formula, symmetry, functional, result
Mn2RhTa3, "P4/mmm, No. 123", r2SCAN meta-GGA, ΔHf -0.18 eV/atom
Hf2TaZn, "P4/mmm, No. 123", r2SCAN meta-GGA, density of states at the Fermi level with spin-orbit coupling 0.96 per eV per atom; cohesive energy with SOC 5.32 eV/atom
AsCaGeNi2, "I4mm, No. 107", r2SCAN meta-GGA, Vzz at the As nucleus 11.5 ×10²¹ V/m²; (Vxx − Vyy)/Vzz at the As site 0.00; magnitude of e²qQ/h at the As site 86.2 MHz; maximum arsenic nuclear quadrupole resonance (NQR) frequency 43.1 MHz
La2O2Se, "P-3m1, No. 164", r2SCAN meta-GGA, electron DOS effective mass 1.7 m0; effective density of states in the conduction band at 300 K 5.6e+19 per cm³; spacing of the two lowest CBs 1.26 eV; effective mass of holes 1.2 m0; mdh* 2.5 m0; Nv at 300 K 1e+20 per cm³
Br6CaNaU, "P-31c, No. 163", r²SCAN+U, magnetic moment per atom 0.33 μB per atom
CoNiPd2, "P4/mmm, No. 123", r2SCAN meta-GGA, color coordinate L* 87; a* value -1; b* 6; metric chroma C*ab 6
MnZn17Zr, "R3m, No. 160", r2SCAN meta-GGA, shortest Zn–Zn bond length 2.45 angstrom; nearest-neighbour Mn–Zn distance 2.80 angstrom; nearest-neighbour Zr–Zn distance 3.03 angstrom
ordered Ta0.5Nb0.5Au2, "Cmmm, No. 65", r2SCAN meta-GGA, bare Drude plasma energy 6.81 eV; smallest principal value of unscreened ħω_p 5.62 eV; lowest plasmon frequency 12.84 eV; −Re(ε)/Im(ε) at a wavelength of 633 nm 0.80; total solar absorptance of an opaque surface 32 %; luminous transmittance T_lum for a 10 nm thin film 37 %
AlB2Ta5, "I4/mcm, No. 140", r2SCAN meta-GGA, imaginary part of the interband dielectric function at 0.5 eV 59; imaginary part of the interband dielectric function at 0.75 eV 40; imaginary part of the interband dielectric function at 1 eV 30; imaginary part of the interband dielectric function at 1.25 eV 26; imaginary part of the interband dielectric function at 1.5 eV 23; imaginary part of the interband dielectric function at 2 eV 20
B2CIr2La, "I4/mmm, No. 139", r2SCAN meta-GGA, shear elastic modulus 79.4 GPa; elastic modulus (E) 213 GPa; transverse contraction ratio 0.34; ρ_calc 11.7 g/cc; K 227 GPa; universal anisotropy factor AU 0.77
AgCaSSe2Y, "Cmcm, No. 63", r2SCAN meta-GGA, E(VB) − E(VB−1) 0.04 eV
Tc2Br8F, P-1, r²SCAN+rVV10, 4d-projected local density of states at the Fermi level per eV per technetium atom 0.64; 4p-projected local density of states at the Fermi level per eV per bromine atom 0.44; 2p-projected local density of states at the Fermi level per eV per fluorine atom 0.009
Nb7W, I4/mmm, r2SCAN meta-GGA, average atomic basin volume of niobium from Bader analysis 17.2 Å^3; average atomic basin volume of tungsten from Bader analysis 21.4 Å^3
BaAgTe2S4, I-42m, r²SCAN+rVV10, "plasma frequency 3.04 eV; root-mean-square Fermi velocity 5.65 ×10⁵ m/s; ρ0 × λ 31.6 ×10⁻¹⁶ Ω m²; minimum plasma frequency 2.83 eV; ωp,max 3.14 eV; resistivity–mean free path product along the best axis 31.4 ×10⁻¹⁶ Ω m²"
B2CrFe3, "Fmm2, No. 42", r2SCAN meta-GGA, number of electrons in occupied 3d states per Cr atom 5.2; mean energy of the filled chromium 3d states measured from the Fermi level -2.32 eV; number of electrons in occupied 3d states per Fe atom 6.7; mean energy of the filled iron 3d states measured from the Fermi level -2.93 eV; number of electrons in occupied 2p states per B atom 2.7; mean energy of the filled boron 2p states measured from the Fermi level -4.84 eV
BBaF5, "Pmn21, No. 31", r2SCAN meta-GGA, electron DOS effective mass 0.60 m0; effective density of states in the conduction band at 300 K 1.2e+19 per cm³; spacing of the two lowest CBs 0.53 eV; effective mass of holes 18 m0; mdh* 27 m0; Nv at 300 K 3.4e+21 per cm³
Rh2Sc3Si2, "Pbcm, No. 57", r2SCAN meta-GGA, N(EF) 0.61 per eV per atom
K2CaYbP2, P-4m2, r²SCAN+rVV10 shifted to the HSE06 gap, n⊥c (λ = 589 nm) 2.67; refractive index n in the crystallographic c direction at λ = 589 nm 2.45
InLaZn, "P63/mmc, No. 194", r2SCAN meta-GGA, N(EF) 0.36 per eV per atom
Ti3NbO8, P2/m, r²SCAN+U, number of electrons in occupied 3d states per Ti atom 1.9; mean energy of the filled titanium 3d states measured from the Fermi level -6.00 eV; number of electrons in occupied 4d states per Nb atom 2.7; mean energy of the filled niobium 4d states measured from the Fermi level -6.00 eV; number of electrons in occupied 2p states per O atom 4.9; mean energy of the filled oxygen 2p states measured from the Fermi level -5.44 eV
GaIrMg, "P-6m2, No. 187", r2SCAN meta-GGA, mean Bader charge on magnesium atoms 1.63 e; mean Bader charge on iridium atoms -1.76 e; mean Bader charge on gallium atoms 0.13 e
YPt4In, F-43m, r2SCAN meta-GGA, shortest Pt–Pt bond length 2.67 angstrom; nearest-neighbour Pt–In distance 3.14 angstrom; nearest-neighbour Y–Pt distance 3.15 angstrom
Ag2PuO4, Cmmm, r²SCAN+U, Vzz at the Ag nucleus -19.4 ×10²¹ V/m²; (Vxx − Vyy)/Vzz at the Ag site 0.22
AgCuF6Rb2, "Fm-3m, No. 225", r²SCAN+U, cell volume per atom 15.2 Å³ per atom